DFT results

- Ba2OTe in P4/nmm, -3% equibiaxial strain in (001), other strain components zero: GAM hole effective mass mh* harmonically averaged over directions 0.494 m_0, median energy of optical excitations 5.080 eV, energy difference ΔE with respect to the unstrained lattice 20.59 meV per atom, mean biaxial stress (tension positive) -3.265 GPa
- Nb5W4 in P-3m1: DFT-r2SCAN electronic density of states near the Fermi level (within about 0.2 eV) 0.715 states/eV per atom
- Mg2AgF5 in Cmcm, +1% biaxial strain in the (001) plane: r2SCAN+D4 cell volume per atom 12.4 Å³/atom
- Ag2BaSe4Sn in I-42m: PET-MAD-S 1.6 (machine-learned potential) formation energy per atom -0.87 eV atom⁻¹
- Cr2V2W in R-3m: PET-OMat-S (machine-learned potential) formation energy per atom -0.03 eV atom⁻¹
- Hf7Ta in I4/mmm: DFT-PBEsol cell volume per atom 20.9 Å³/atom
- BaInGaO4 in Imma: DFT-PBEsol (remark: doubtful) hole effective mass mh* harmonically averaged over directions 2.710 m_0
- CrRbSe2 in R-3m, two-up, two-down spin sequence: PBEsol+U magnetic moment per atom 0.00 μ_B/atom
- Pb2Sn2SeS3 in Cmmm, -0.5% uniaxial strain along [001]: DFT-r2SCAN energy difference ΔE with respect to the unstrained lattice 0.132 meV per atom, stress along the uniaxial loading direction (positive for tension) -0.322 GPa
- Cd2Pb3S6Sn in P3m1: N12-SX theoretical Eg^dir 1.007 eV
- MoNbSi in Pnma, external pressure of 15 GPa: PET-OMAD-S (machine-learned potential) cell volume per atom 14.3 Å³/atom
- O6SnSrTi2 in R3: GW (G0W0@HSE06) theoretical band gap 4.09 eV
- UBC (uranium borocarbide) in Cmcm, (001) biaxial strain, ε = +0.8%: PBEsol+SOC cell volume per atom 11.6 Å³/atom
- GeO4Ti in P21/c: DFT-r2SCAN effective mass of electrons 1.28 m_0
- octafluoronaphthalene (C10F8), external pressure of 0.5 GPa: rVV10 (remark: doubtful) hole effective mass mh* harmonically averaged over directions 6.152 m_0
- Al4AsBiPSb in Pm: r2SCANh theoretical Eg^dir 1.144 eV
- C14H4Br6N4 in P-1: r2SCAN+D3(BJ)-ATM+SOC cell volume per atom 15.3 Å³/atom
- PtTa2 in I4/mmm: M06-SX theoretical band gap 0.00 eV
- As2S2Se in Immm: revTPSS (remark: doubtful: it includes the strain energy of another functional's geometry) formation energy per atom 0.01 eV atom⁻¹
- ScTaMoIr in F-43m, on the lattice of TiTaMoIr: PET-OMat-S (machine-learned potential) longitudinal sound velocity vl (polycrystalline) 5.249 km s⁻¹, aggregate shear-wave velocity VS 2.695 km s⁻¹, θD from elastic constants 357.4 K
- CoPd3 in Pmmn: DFT-PBEsol cell volume per atom 13.8 Å³/atom
- AgAu4Ga in Cmmm: GAM formation energy per atom -0.09 eV atom⁻¹
- CdGeILa in R-3m: PET-OMat-S+D3(BJ) (machine-learned potential) bulk modulus B 32 GPa
- AlAuSi2V4 in P-6m2: DFT (LDA) electronic density of states near the Fermi level (within about 0.2 eV) 0.759 states/eV per atom